Simulation summary

crystal	system	method	remark	result
amorphous In-Ga oxide (In:Ga = 1:5)	O atom (bonded to 2 In and 2 Ga at 1.96 to 2.35 Å), defect-free, quenched sample 4	LAK on r²SCAN geometries	such values missed their lab check; a learned potential made the glass	¹⁷O quadrupole coupling constant (C_Q) 3.20 MHz
amorphous indium gallium oxide with an atomic In:Ga ratio of 1:2	O atom (of a hydroxyl; neighbours Ga at 2.03 Å (which has 5 O), Ga at 2.03 Å (5 O), In at 2.15 Å (6 O); H at 0.971 Å; 0.97 Å from the defect) at an O vacancy holding two H (charge +2; as one H on metal and a hydroxyl; the missing O was bonded to 2 In and 1 Ga; nearest metals Ga at 1.9 Å, In at 2.7 Å, Ga at 3.0 Å, Ga at 3.2 Å and In at 3.4 Å)	HSE06 on r²SCAN geometries	such values missed their lab check; a learned potential made the glass	¹⁷O quadrupole coupling constant (C_Q) -6.30 MHz; EFG tensor asymmetry 0.40
a-InGaZnO (In:Ga:Zn = 1:4:1)	O atom (bonded to 1 In and 3 Ga at 1.89 to 2.21 Å), pristine, quenched model 8	LAK on r²SCAN geometries	such values missed their lab check; a learned potential made the glass	¹⁷O quadrupole coupling constant (C_Q) -2.02 MHz
amorphous indium gallium oxide with an atomic In:Ga ratio of 2:1	O atom (bonded to 2 In and 1 Ga; 3.28 Å from the defect) at an O vacancy (charge 0; the missing O was bonded to 4 In; nearest metals In at 1.6 Å, In at 2.2 Å, In at 2.2 Å, In at 2.6 Å and In at 3.6 Å)	LAK on r²SCAN geometries	such values missed their lab check; a learned potential made the glass; the sign means little, as η is near 1	¹⁷O quadrupole coupling constant (C_Q) 3.63 MHz
amorphous indium zinc oxide with an atomic In:Zn ratio of 5:1	O atom (bonded to 4 In; 3.04 Å from the defect) at an O vacancy with one H 2.8 Å away (charge -1; as H on metal; the missing O was bonded to 2 In and 1 Zn; the metals nearest to the vacant site are In at 1.8 Å, Zn at 1.9 Å, In at 2.5 Å, Zn at 2.7 Å and In at 3.6 Å)	HSE06 on r²SCAN geometries	such values missed their lab check; a learned potential made the glass; it may ionize in a larger cell; metals trap two of the electrons, and in HSE06 such forms are almost never as stable as charge +1	¹⁷O quadrupole coupling constant (C_Q) 4.40 MHz
amorphous indium gallium oxide with an atomic In:Ga ratio of 1:1	O atom (bonded to 2 In and 1 Ga; 3.72 Å from the defect) at an O vacancy holding one H (charge -1; as H on metal; the missing O was bonded to 3 In and 1 Ga; nearest metals In at 1.6 Å, Ga at 1.7 Å, In at 2.4 Å, In at 2.4 Å and Ga at 3.6 Å)	r²SCAN	such values missed their lab check; a learned potential made the glass; metals trap two of the electrons, and in HSE06 such forms are almost never as stable as charge +1	¹⁷O quadrupole coupling constant (C_Q) 4.54 MHz; EFG tensor asymmetry 0.28
amorphous gallium zinc oxide with an atomic Ga:Zn ratio of 2:1	O atom (bonded to 3 Zn; 2.96 Å from the defect) at interstitial H (charge -1; as H on metal; nearest metals Ga at 1.6 Å, Zn at 1.8 Å, Zn at 3.0 Å, Ga at 3.4 Å and Ga at 3.4 Å)	LAK on r²SCAN geometries	such values missed their lab check; a learned potential made the glass; usually not the lowest form at this charge	¹⁷O quadrupole coupling constant (C_Q) -2.28 MHz
amorphous gallium zinc oxide with an atomic Ga:Zn ratio of 1:1	O atom (bonded to 1 Ga and 2 Zn at 1.80 to 1.96 Å) (the lower in coupling of 2 such), pristine, quenched model 7	r²SCAN with semicore states	such values missed their lab check; a learned potential made the glass; the sign means little, as η is near 1	¹⁷O quadrupole coupling constant (C_Q) 4.16 MHz
amorphous gallium zinc oxide with an atomic Ga:Zn ratio of 5:1	O atom (bonded to 3 Ga at 1.80 to 2.18 Å), pristine, quenched model 5	LAK on r²SCAN geometries	such values missed their lab check; a learned potential made the glass; the sign means little, as η is near 1	¹⁷O quadrupole coupling constant (C_Q) 4.71 MHz
amorphous gallium zinc oxide with an atomic Ga:Zn ratio of 1:2	O atom (bonded to 4 Zn; 2.78 Å from the defect) at an O vacancy with one H 3.9 Å away (charge -1; as H on metal; the missing O was bonded to 1 Ga and 3 Zn; the metals nearest to the vacant site are Zn at 1.5 Å, Zn at 1.6 Å, Zn at 1.8 Å, Zn at 2.0 Å and Zn at 3.3 Å)	LAK on r²SCAN geometries	such values missed their lab check; a learned potential made the glass; metals trap two of the electrons, and in HSE06 such forms are almost never as stable as charge +1	¹⁷O quadrupole coupling constant (C_Q) 2.93 MHz
amorphous InGaZnO4 (cooled at 3 K/ps)	O atom (bonded to 3 In and 1 Ga; 3.73 Å from the defect) at interstitial H (charge -1; as a hydroxyl; nearest metals Ga at 2.4 Å, Zn at 2.4 Å, In at 2.5 Å, In at 2.8 Å and Ga at 3.3 Å)	HSE06 on r²SCAN geometries	such values missed their lab check; a learned potential made the glass; it may ionize in a larger cell; metals trap two of the electrons, and in HSE06 such forms are almost never as stable as charge +1; includes a lasting rearrangement of the glass	¹⁷O quadrupole coupling constant (C_Q) -2.19 MHz
amorphous indium zinc oxide with an atomic In:Zn ratio of 2:1	O atom (bonded to 1 In and 3 Zn; to 2 In and 2 Zn without the defect; 3.47 Å from the defect) at an O vacancy (charge 0; the missing O was bonded to 3 In; nearest metals In at 1.7 Å, In at 2.3 Å, In at 2.5 Å, In at 3.0 Å and In at 3.2 Å)	LAK on r²SCAN geometries	such values missed their lab check; a learned potential made the glass; the structure isn't a minimum in HSE06	¹⁷O quadrupole coupling constant (C_Q) 3.99 MHz